Computed values

Within ωB97M-V/SMD//B3LYP-D4, the solution-phase reaction CH₃C(O)OOH + GeH₂F(SiH₃) → CH₃COOH + GeH₂F(OSiH₃) (solvent: water) (un-ionized molecules at 1 M in pure water, without explicit solvation) (remark: checked against only a few measurements) is found to have a G(products) − G(reactants) at 25 °C of -450.1 kJ mol⁻¹ and an electronic reaction energy of -456.9 kJ mol⁻¹.
the reaction SiH3CH3* → CH3* + SiH3* on Si-terminated TaSi2(10-12) precovered with 7.9 CH3 per nm² (slab cell with a surface area of 1.53 nm²) was studied in r2SCAN+rVV10//rev-vdW-DF2 (remark: not checked against measurements; the surface itself rearranges; the layer rearranges into a lower form than its reference; an adsorbed state may be short-lived; the layer rearranges into a higher form than its reference, and a lower one may exist; the layer has a lower arrangement that the search missed), where its Δ_rE for separately adsorbed species equals 0.20 eV.
Within a mean-field microkinetic model on rev-vdW-DF2 (worse than guessing on published processes), thermal atomic layer deposition of rhodium from [Rh(C₂H₄)₂(acac)] and HCHO on the Rh(111) surface (doses: 10 Pa for 2 s then 100 Pa for 10 s, with 5 s purges, acac: acetylacetonate) (remark: this model missed its lab check; the model has no sink for the precursor's carbon, so any that stays limits growth; self-limited growth, with solid C favoured) is found to have a net growth per cycle (GPC) of Rh at 300 °C of 0.86 atoms/nm².
Within PBEsol ΔSCF on r2SCAN+rVV10 geometries, a surface Zr atom (bonded to 6 O, and to F of the adsorbate; 1.5 Å below the adsorbate-free surface's top heavy atom; one of 2 alike) beside intact adsorbed SiF4 on hydroxylated monoclinic ZrO2(-111), with 4.5 bridging OH per nm² (coverage 0.75 per nm²) (remark: its lab check passed, but had no case like this; its calibration, in a metal, may not carry over; a bond of the surface opens; less sure for a transition metal in a compound) is found to have a binding energy E_b of the zirconium 3d5/2 level with respect to the vacuum level of the surface without adsorbates (calibrated to one measured line) of 185.98 eV.
An O atom (bonded to 2 In, 1 Ga and 1 Zn; 3.53 Å from the defect) at an O vacancy with one H 2.1 Å away (charge -1; as H on metal; the missing O was bonded to 1 In and 2 Ga; the metals nearest to the vacant site are Ga at 1.6 Å, Ga at 1.6 Å, In at 2.3 Å, Ga at 3.5 Å and Ga at 3.8 Å) in amorphous indium gallium zinc oxide with an atomic ratio of In:Ga:Zn = 2:3:1 was studied in HSE06 on r2SCAN geometries (remark: such values missed their lab check; a learned potential made the glass; metals trap two of the electrons, and in HSE06 such forms are almost never as stable as charge +1), where its ¹⁷O NMR quadrupolar coupling parameter C_Q equals -2.53 MHz.
a single adsorbed silver atom on (111)-oriented copper strained 1.5% in biaxial tension was studied in r2SCAN+rVV10 (remark: this method missed its lab check on metal adatoms), where its E_b of the adatom relative to the free atom (negative = bound) equals -2.724 eV.
Within r2SCAN+rVV10, the reaction N2H4(g) + C2H5* → N2H3* + C2H6(g) (exchange with a surface group; the molecule's H atom bonds to the surface group's C atom, and the rest of the molecule stays on the surface) at a surface Ga atom on otherwise clean GaN(10-10) (a neighbouring N bears H, 1.32 nm² cell) (remark: not checked against measurements) is found to have a precursor-state adsorption energy before reaction (negative = bound) of -2.17 eV, a net reaction energy including product desorption, from separated reactants to separated products of -0.54 eV, a reaction energy excluding product desorption (separated reactants to adsorbed products) of -0.96 eV and a desorption energy of the gaseous product of 0.42 eV.
the reaction Mo(N(CH3)2)4(g) + 2 SiH4(g) → MoSi2(s) + 4 HN(CH3)2(g) + 2 H2(g) was studied in RPBE//rev-vdW-DF2 (remark: this method missed its lab check, putting depositions too far uphill), where its reaction energy (electronic) equals -3.56 eV, its reaction free energy ΔG(T = 200 °C, p_i = 1 bar for each gas) equals -5.17 eV, its reaction free energy ΔG(T = 300 °C, p_i = 1 bar for each gas) equals -5.55 eV and its reaction free energy ΔG(T = 400 °C, p_i = 1 bar for each gas) equals -5.93 eV.
Within HSE06 hybrid DFT, the Zn_Sn–v_O complex in tetragonal rutile SnO₂ (most stable configuration of each charge state) (remark: not checked against measurements) is found to have a lowest principal value of the force dipole tensor at defect charge q = 0 (positive when it dilates the crystal) of -4.8 eV, a median of the three elastic dipole tensor eigenvalues for the defect with charge 0 (positive when the crystal tends to expand) of 0.7 eV and a largest principal value of the elastic dipole tensor in charge state 0 (positive for lattice expansion) of 8.1 eV.
the reaction SiHCl3* → SiCl3* + H* on Ni/Si-terminated NiSi(111) precovered with 7.8 Ni per nm² (1.16 nm² cell) was studied in r2SCAN+rVV10//rev-vdW-DF2 (remark: the same calculation in rev-vdW-DF2 missed its lab check on clean surfaces' barriers; an adsorbed state may be short-lived; it may split as it lands; no saddle, as the path falls straight to the products), where its top of the proposed energy profile, referenced to the adsorbed reactant equals 0.10 eV.
atomic H on NbSi₂(101̄2), Si termination, precovered by 11.7 Si per nm² (slab cell with a surface area of 1.53 nm²) was studied in rev-vdW-DF2 (remark: this method missed its lab check on clean surfaces; the layer has a lower arrangement that the search missed), where its formation energy E_f with respect to gaseous H₂ equals -0.54 eV and its change in adsorbate binding energy from the clean surface (positive = weakened, negative = strengthened) equals -0.09 eV.
H elimination from adsorbed SiH₃Cl to adsorbed SiH₂Cl on Si-terminated IrSi(011) (lattice axes b < a < c) carrying 5.1 F/nm² (slab cell with a surface area of 1.57 nm²) was studied in harmonic transition-state theory on RPBE//rev-vdW-DF2 (remark: any barrier to entering the layer is left out), where its log10 of the reactive sticking probability at 300 °C, assuming no blocking by the layer equals -7.1.
Within r2SCAN+rVV10, the band of the Si-O stretch of OH bonded to Si (mixed with the motion of the slab's own bonds; the higher in wavenumber of 2 such; 2 modes per cell) at the reacting site after the step O-SiMe3* + ZrCl4 → O-ZrCl3* + SiMe3Cl (earlier: SiMe3(NMe2) binds at O-H and loses NMe2 as HNMe2) on α-cristobalite SiO2(101) with 4.9 single silanols per nm² (1.6 nm² cell) (remark: such values missed their lab check in r2SCAN+rVV10; the product may have lower forms) is found to have a harmonic band position averaged over modes with intensities as weights of 983 cm-1 and a harmonic wavenumber after deuteration (H → D) of 960 cm-1.
Within r2SCAN meta-GGA, an H atom (of a hydroxyl; nearest O at 0.972 and 2.18 Å; its O has Zn at 1.88 Å (which has 4 O), Zn at 1.97 Å (5 O)) at interstitial H (charge +1; as a hydroxyl; nearest metals Zn at 2.3 Å, Zn at 2.5 Å, Zn at 2.8 Å, Ga at 3.1 Å and Zn at 3.1 Å) in amorphous indium gallium zinc oxide with an atomic ratio of In:Ga:Zn = 3:1:2 (remark: such values missed their lab check, which had only other elements; a learned potential made the glass) is found to have a ²H QCC (C_Q) of 0.280 MHz and an electric-field-gradient (EFG) asymmetry η of 0.05.
Within r2SCAN meta-GGA, Ge_Ti in TiSi (No. 62) (rich limits from the elemental reference phases or the onset of spontaneous vacancy formation, neglecting secondary compound phases) (remark: not checked against measurements) is found to have a dissolution energy of Ge from bulk Ge (Ti-rich) of 4.55 eV and a dissolution energy of Ge from bulk Ge (Si-rich) of 2.94 eV.
Within r2SCAN meta-GGA, an O atom (bonded to 3 Ga; 3.46 Å from the defect) at an O vacancy (charge 0; the missing O was bonded to 3 Ga; nearest metals Ga at 1.6 Å, Ga at 1.7 Å, Ga at 2.3 Å, Ga at 2.9 Å and Ga at 3.1 Å) in indium gallium oxide (amorphous, 1 In per 2 Ga) (remark: not checked against measurements; a learned potential made the glass; with the core hole its sign may differ) is found to have an initial-state ΔBE(O 1s) vs. the O mean in the defect-free film of -0.03 eV and an O 1s BE shift (initial state only, same atom, defective minus pristine) of -0.07 eV.
Within HSE06 hybrid DFT, an In dangling bond (backed by two P and one O) near the interface of Al2O3 on In-terminated InP(001) (0.5 Å into the InP from interface 1, the upper cation-terminated (001) face of InP against Al2O3, total charge -1, reaction: In-H + H in a bond of the channel → bare In + H2) (remark: one path at one site in one model; the bonds that change differ from those named; not checked against measurements) is found to have a forward barrier height of 0.95 eV, a reverse barrier of 1.36 eV and an energy change of the reaction (products minus reactants) of -0.41 eV.
Within HSE06//r2SCAN+rVV10, 4H polytype SiC(112̄0), adsorbed Br coverage 1.9 nm⁻² on the initially clean surface (1.07 nm² slab cell) (remark: r2SCAN+rVV10 missed its lab check on level shifts) is found to have a shift of the vacuum level from the unmodified surface, relative to the potential deep in the slab of 0.07 eV.
the aqueous cleavage of the Si-O bond of Si(OH)2-O in the ring Si(OH)2O(SiH2O)4 (a cluster model of SiO2) by two HF (associative reaction path, 1 M etchant as a preformed complex, 3 added explicit waters) was studied in ωB97M-V/SMD//B3LYP-D4 (remark: this method missed its lab check; a structure keeps a stray imaginary mode), where its E_elec(TS3, Si–O cleavage) − ΣE_elec(isolated reactants) equals -28.7 kJ mol⁻¹.
BF₃-adsorbed hydroxylated m-HfO₂ (001) surface, 7.6 bridging OH groups/nm² (undissociated, 0.95 molecules/nm²) was studied in HSE06-D3//r2SCAN+rVV10 (remark: not checked against measurements), where its adsorption energy, defined as E(adsorbate/surface) − E(surface) − E(free adsorbate) equals -1.81 eV.
Within r2SCAN meta-GGA, hafnium diffusing by the vacancy mechanism in VN (No. 187) (on the V sublattice, in a pair with one V vacancy) (remark: not checked against measurements; a structure wasn't relaxed in its final electronic state; activation energies built on it missed their lab check) is found to have a migration energy in the (001) plane of 2.67 eV, an upper bound on the barrier to 3D long-range migration, E_m of 3.06 eV and a highest transition-state energy among the impurity hops, referenced to the ground-state impurity–vacancy complex of 2.06 eV.
Within ωB97M-V/SMD//B3LYP-D4, the aqueous Si(OSiH₃)F₂-OSiH₃ + H₃PO₄ + H₃O⁺ reaction (Si–O cleavage, SiO₂ cluster model) (associative reaction path, 1 M etchant as a preformed complex, 3 added explicit waters) (remark: this method missed its lab check) is found to have a Gibbs energy change ΔG for forming the prereaction complex from the separated reactants at 25 °C of 31.9 kJ mol⁻¹, a G_rel of the 1st TS (forming Si–O bond, 25 °C, zero at separated reactants) of 60.6 kJ mol⁻¹, a G(INT2, adduct) − G(separated reactants) at 25 °C of 56.0 kJ mol⁻¹, a relative Gibbs energy of intermediate 3 (adduct, 25 °C, separated reactants = 0) of 65.7 kJ mol⁻¹ and a Gibbs free energy of TS3 (Si-O bond cleavage) relative to the separated reactants at 25 °C of 69.9 kJ mol⁻¹.
N(CH₃)₂ ligand loss, Mo((CH₃)₃CN)2(N(CH₃)₂)2(ads) → Mo((CH₃)₃CN)2(N(CH₃)₂)(ads) + N(CH₃)₂(ads), on Mo(110) with 14.3 Zn atoms/nm² preadsorbed (slab cell with a surface area of 1.75 nm²) was studied in RPBE//rev-vdW-DF2 (remark: DFT didn't follow the whole path; it binds differently on the clean surface), where its transition-state energy relative to that on the clean surface, both referenced to the gas phase equals 1.90 eV.
Within ωB97M-V/SMD//B3LYP-D4, the aqueous cleavage of the Si-Sb bond of SiH2(OH)-SbH2 (a cluster model of antimony-doped silicon) by OH⁻ with N(CH3)4⁺ (direct mechanism with no adduct intermediate, 3 additional explicit waters, preformed etchant complex at 1 mol/L) (remark: this method missed its lab check) is found to have an electronic energy of the pre-reaction complex with respect to the separated reactants of -78.8 kJ mol⁻¹, an electronic energy of the first transition state relative to the separated reactants (Si-O forms, Si-Sb breaks and 2 H transfers) of -20.8 kJ/mol, an electronic energy of the reaction intermediate (bond broken, new group bound to the centre) relative to the isolated reactants of -114.6 kJ mol⁻¹, a relative electronic energy of TS2 (H transfer, separated reactants as zero) of -80.2 kJ mol⁻¹ and a ΔE_elec of the product complex vs. separated reactants of -137.3 kJ mol⁻¹.
Within r2SCAN meta-GGA, Ge_Nb in NbAl₃ (No. 139) (rich limits from the elemental reference phases or the onset of spontaneous vacancy formation, neglecting secondary compound phases) (remark: not checked against measurements) is found to have a dissolution energy of Ge from bulk Ge (Nb-rich) of 4.49 eV and a dissolution energy of Ge from bulk Ge (Al-rich) of 2.56 eV.
Within B3LYP-D4/C-PCM, the third transition state in the aqueous cleavage of the Si-Si bond of Si(OH)3-SiH2PH2 (a cluster model of phosphorus-doped silicon) by HF2⁻ (3 further explicit waters, etchant at 1 mol/L, associative path; at this point: H transfer) is found to have a r(Si–Si_leaving) of 4.019 Å and an imag. freq. (abs. value) of 895 cm-1.
layered hexagonal (held flat) Al0.75Sc0.25N with Zn on 8.33% of the cation sites and Hf on 8.33% of the cation sites (stress-free, one quasi-random Al28Sc12Hf4Zn4N48 cell) was studied in DFT (PBEsol) (remark: not checked against measurements), where its a equals 3.448 Å and its lattice parameter c equals 4.330 Å.
S trapped at a vacancy of Mo in Mo2C (Pbcn) (S next to 4 Mo and 2 C, host C displaced off the lattice sites, including the vacancy's formation, S taken from S2 gas, removed Mo referred to the pure element) was studied in r2SCAN+rVV10 on rescaled r2SCAN geometries (remark: not checked against measurements), where its energy of solution ΔE_sol (ZPE not included) equals 1.91 eV and its ΔE_sol (with r2SCAN ZPE correction) equals 1.94 eV.
Be on Ru's site in amorphous Ru50Zr50 (mean over sites) was studied in PBEsol on r2SCAN geometries (remark: not checked against measurements; a learned potential made the glass; sites were chosen for an easy hop of the host's atom), where its attractive interaction energy with a neighbouring Ru vacancy (negative if repulsive) equals -0.17 eV and its barrier to jump into a neighbouring Ru vacancy equals 1.33 eV.
Within ωB97M-V/SMD//B3LYP-D4 with no outer waters, [Ce(C₁₀H₁₂N₂O₈)(OH)]2- (solvent: water) (roughly pentagonal bipyramidal, doublet, ligand bound by 2 amine N and 4 carboxyl O; ligand, in any protonation state: ethylenediaminetetraacetate) is found to have a highest occupied molecular orbital (HOMO) energy of -7.805 eV, an E(LUMO) (may correspond to a diffuse state) of 0.714 eV, a continuum solvation energy of -763.2 kJ mol⁻¹ and an electric dipole moment μ (centre-of-mass origin) of 12.42 D.
Within HISS, substitutional N on the O site in amorphous In-Ga-O (In:Ga = 1:5) (O site, d(Ga–O) = 1.84, 1.85, 2.14 Å in the defect-free cell, E_F = E_CBM, chemical potentials from ½N₂ and ½O₂) (remark: a learned potential made the glass; not checked against measurements, and a related check on crystals missed; one site in one model) is found to have a defect formation energy, q = +1 of 6.09 eV and a defect formation energy, q = -1 of 3.52 eV.
The etch step (*Si)2(*SiCl)SiCl + H(g) → (*Si)(*SiCl)SiHCl + *Si• (H• breaking the Si-Si back bond) on Cl-terminated Si(100)-(2×1), one Cl per dimer atom (1.18 nm² slab cell) was studied in HSE06-D3(BJ)//r2SCAN+rVV10 with a ωB97M-V cluster correction (remark: r2SCAN+rVV10 missed its lab check on barriers; semilocal DFT tends to lower or remove radicals' barriers; the saddle may be that of another motion), where its E_a from the adsorbed state equals 0.04 eV, its E_TS − E_separated reactants equals 0.05 eV, its reverse barrier equals 0.92 eV and its overall activation energy, taken as the largest climb from any state to a later one equals 0.05 eV.